formula, space group, system, functional, remark, result
1/2 Ta2Cl10(s) → TaCl5(g), -, "molecular solid, C2/m, 3 f.u. per primitive cell", rev-vdW-DF2, this method missed its lab check on differences between like compounds; this functional's sublimation energies depend on the pseudopotentials, electronic sublimation energy (no vibrational corrections) 88.9 kJ/mol; enthalpy of sublimation at 298 K 84.0 kJ/mol
zinc blende InP, #216, "carbon substitutional on phosphorus neighboring an interstitial hydrogen atom, charge 0, C3v symmetry, local vibrational mode: the 4th highest of 4", r2SCAN, -, mode kinetic energy fraction on the defect C 0.81; mode kinetic energy fraction on the defect H 0.06; angle of the mode eigenvector to a ⟨111⟩ axis at the defect's carbon atom 0 °
polar orthorhombic (Pca21) ZrO2 with Te on 3.12% of the cation sites, -, "fully relaxed, one Zr31TeO64 SQS, uniform shift-across (SA) switching path through Pbcm, O passing through the cation planes", r2SCAN, the same calculation in r2SCAN+rVV10 missed its lab check; real films switch at far lower fields, "intrinsic E_c from the steepest slope of the path (forward) 15.2 MV/cm; backward-switching intrinsic E_c, from the steepest gradient of the energy–polarization path 16.2 MV/cm"
trigonal PdTe2, #164, r²SCAN geometry, r2SCAN, "without dispersion, so weakly bound layers or chains may lie too far apart", v_F (Fermi-surface average) 8.17 ×10⁵ m/s